According to vdW-DF2, Ti3SiO8 [Immm] has an electron band mass of 1.32 mₑ.
According to PBEsol, the Ti2Pt2GeSi(11-20) surface [R3m] (8.3 Å thick) has an ionization potential of 4.28 eV.
At the PBE level, the (001) surface of GeSi2 [C2/m] (22.5 Å film, hydrogen-capped) shows a conduction band minimum below the vacuum level of 3.82 eV.
According to LDA, ordered CoGe0.5Si0.5 [P21] has a minimum distance between any two atoms of 2.291 angstrom.
According to PBE, TaSiC2 [P63mc] has a lowest zone-center optical phonon frequency (negative if imaginary) of 66.15 1/cm.
Measurements on ZrO2 (monoclinic, P21/c) find a mean surface energy of 2.9 J/m² (surface enthalpy, hydrated surface, averaged over facets, calorimetry on nanoparticles). According to r²SCAN, the polar orthorhombic ZrO2(100) surface (10.6 Å thick) (remark: doubtful: it includes the strain energy of another functional's geometry) has a surface energy per unit area of 1.49 J/m^2.
At the PBEsol level, the KMgNiO6I(11-20) surface [P312] (10.4 Å thick) (remark: doubtful) shows a surface energy per unit area of 0.50 J/m^2.
In experiments on Pt (fcc, Fm-3m), the work function is 5.65 eV (298 K). At the PBEsol level, the (001) surface of Pt [Fm-3m] (9.9 Å film) shows a work function of 5.75 eV.
At the r²SCAN level, rhenium-site silver in Re2C [P63/mmc] (1 of 16 replaced) shows a D(E) averaged from about 0.4 eV below to about 0.4 eV above EF of 0.343 states/eV per atom.
At the PBE level, the zinc-blende HgSe(110) surface [F-43m] (11.1 Å thick) shows a mean NN distance of 2.663 angstrom, a film thickness (nucleus to nucleus) of 9.229 angstrom and a minimum distance between any two atoms of 2.641 angstrom.
Measurements on Mg0.5Zn0.5O (alloy) find a band gap of 4.5 eV (film, metastable solid solution). At the LDA level, ordered Mg0.5Zn0.5O [I41/amd] shows a calculated VBM–CBM gap of 1.57 eV.
At the RPBE level, silicon-site gallium (site 2 of 2) in HfZrSi2O8 [I-4m2] (x_Ga = 16.7%) (remark: doubtful: the moment doesn't fit the electron count, so bands are partly filled on this k-mesh) shows a total magnetic moment per cell of 0.776 μB and a maximum local spin moment of 0.078 μB.
At the PBE+D3(BJ) level, the AgCuS2(010) surface [P21/c] (4.8 Å thick) (remark: doubtful: it includes the strain energy of another functional's geometry) shows a surface energy per unit area of 0.77 J/m^2.
Experiment gives MoN (phase not stated) a work function of 5.33 eV (capacitor top electrode material). At the PBEsol level, the (11-20) surface of WC-type MoN [P-6m2] (5.7 Å film) shows a work function of 4.41 eV.
According to PBEsol, a (110) film of InAs (about 9 Å thick, with Sb for the outermost As) has a mean NN distance of 2.651 angstrom, a thickness d from the bottommost to the topmost atom of 7.533 angstrom and a nearest-neighbour separation between a substitutional atom and the host film of 2.763 angstrom.
At the PBE+D3(BJ) level, a freestanding sheet of FeCoO4 [P2/m] (2 layers thick) shows a cleavage energy of 0.30 J/m^2.
According to PET-MAD-S 1.6 (machine-learned potential), PdPb4 [Ccce] has a Debye temperature from elastic constants of 114.2 K.
According to PET-OMAD-S (machine-learned potential), MgZn2S2Se [P3m1] (remark: without LO-TO splitting) has a highest Γ-point phonon frequency of 373 1/cm.
At the PBEsol level, the FeB-type MnB(001) surface [Pnma] (8.1 Å thick) shows a surface energy per unit area of 3.69 J/m^2.
At the PBE level, the PdNiSi2(001) surface [P21/m] (11.7 Å thick) shows a surface energy per unit area of 1.69 J/m^2.
At the PBEsol level, aluminum-site silicon in InAlS3 [R-3] (1 of 6 replaced) shows a unit-cell edge length a of 6.258 angstrom, a c-axis length of 17.19 angstrom, a ⟨d⟩ from the doped site to its 6 NNs of 2.368 angstrom and a relative change in volume per atom of 0.138 %.
At the PBE+D3(BJ) level, a freestanding sheet of CdCl2 [P-4m2] (4 layers thick) (remark: doubtful) shows a thickness d from the bottommost to the topmost atom of 18.85 angstrom and an avg. interlayer spacing of 5.294 angstrom.
At the PBE+D3(BJ) level, SnGeSSe3 [P3m1] shows a calculated electronic gap between occupied and empty levels of 0.112 eV.
At the TPSS level, boron-site carbon in TiCrB4 [P6/mmm] (x_C = 25%) shows a D(E) averaged from about 0.4 eV below to about 0.4 eV above EF of 0.350 states/eV per atom, a spin polarization around the Fermi energy of 49.81 %, a total magnetic moment per cell of 2.891 μB and a maximum local spin moment of 2.550 μB.